{"compound": "CsO3Cl", "space_group": "Pnma", "system": "+1.2% biaxial strain in the (001) plane", "method": "r²SCAN", "lattice constant a [Å]": 14.21, "lattice constant b [Å]": 6.086, "lattice constant c [Å]": 5.131, "density [g/cm³]": 3.239, "mean distance to the nearest neighbour [Å]": 1.820, "shortest distance from Cs to its first shell of neighbours [Å]": 3.142, "measured": "unstrained CsO3Cl (R3m): density = 3.57 g/cm³"}
{"compound": "Pd3Cd3Sb2", "space_group": "Pm", "system": "+3% biaxial strain in the (010) plane", "method": "GGA-PBEsol", "lattice constant a [Å]": 5.585, "lattice constant b [Å]": 4.301, "lattice constant c [Å]": 6.789, "density [g/cm³]": 9.534, "mean distance to the nearest neighbour [Å]": 2.737, "shortest distance from Sb to its first shell of neighbours [Å]": 2.660}
{"compound": "Ba2FeNbO6 (barium ferroniobate)", "space_group": "P4/mmm", "method": "GGA-PBEsol", "lattice constant a [Å]": 3.994, "lattice constant c [Å]": 8.261, "density [g/cm³]": 6.546, "mean distance to the nearest neighbour [Å]": 2.138, "shortest distance from Nb to its first shell of neighbours [Å]": 1.961, "longest distance from Nb to its first shell of neighbours [Å]": 1.997}
{"compound": "TaW5N6", "space_group": "P-6m2", "method": "GGA-PBE", "lattice constant a [Å]": 2.884, "lattice constant c [Å]": 17.35, "density [g/cm³]": 15.73, "mean distance to the nearest neighbour [Å]": 2.198}